[r2SCAN] KSr4Al3(BO3)6 in R-3, no. 148: net magnetization = 0.00 μB per atom
[r2SCAN] LiBe2BO4 in Pnma: net magnetization = 0.00 μB per atom
[r2SCAN] Cu3HfO4 (copper hafnium oxide) in C2/m, no. 12: net magnetization = 0.00 μB per atom
[HSEsol] chalcopyrite ZnSiAs2 in I-42d: net magnetization = 0.00 μB per atom
[HSE06] Ga4As2O9 in Pbam, no. 55: net magnetization = 0.00 μB per atom
[r2SCAN+U] Li2Ni7O8 (lithium nickel oxide) in P-3m1, no. 164 (remark: the magnetic order is undecided): net magnetization = 0.12 μB per atom
[HSE06+D3] Pb4O3Br2 in Pbam, no. 55: net magnetization = 0.00 μB per atom
[r2SCAN] intermetallic CaFe2Pt in Cmcm, no. 63: net magnetization = 0.00 μB per atom
[r2SCAN] Ta3CuC2S2 in R-3m, no. 166: net magnetization = 0.00 μB per atom
[r2SCAN] full-Heusler Fe2NbAl in Fm-3m, no. 225: net magnetization = 0.00 μB per atom
[r2SCAN+D4] U2B2O8(SeO3) in P-1, no. 2: net magnetization = 0.00 μB per atom
[r2SCAN] GdSiO3 in P21/c, no. 14: net magnetization = 0.00 μB per atom
[HSE06] KHgPdAlS4 in I-4, no. 82: net magnetization = 0.00 μB per atom
[r2SCAN] CdTi9S16 in P-3m1 (remark: the magnetic order is undecided): net magnetization = 0.03 μB per atom
[r2SCANh] Bi2MnO4 (bismuth manganese oxide) in P42/mbc, no. 135: net magnetization = 0.00 μB per atom
[r2SCAN+rVV10] MoHg8P15 (molybdenum mercury phosphide) in Cm, no. 8: net magnetization = 0.00 μB per atom
[r2SCAN] CaGdGaHfO6 in Pc, no. 7 (remark: the magnetic order is undecided): net magnetization = 0.70 μB per atom
[r2SCAN] Pb2Ta2O7 in R-3m: net magnetization = 0.00 μB per atom
[r2SCAN+rVV10] Sc2TiO5 in Cmcm: net magnetization = 0.00 μB per atom
[r2SCAN] CaBi2O6 (calcium bismuth oxide) in Pnma, no. 62: net magnetization = 0.00 μB per atom
[r2SCAN] LaY2In3O9 (lanthanum yttrium indium oxide) in P63cm, no. 185: net magnetization = 0.00 μB per atom
[r2SCAN] LaLuS3 (lanthanum lutetium sulfide) in Pnma, no. 62: net magnetization = 0.00 μB per atom
[HSE06] LaInAsN in P63mc, no. 186: net magnetization = 0.00 μB per atom
[r2SCAN] HoBeSi (holmium beryllium silicide) in P4/nmm, no. 129 (remark: 4f moments left out): net magnetization = 0.19 μB per atom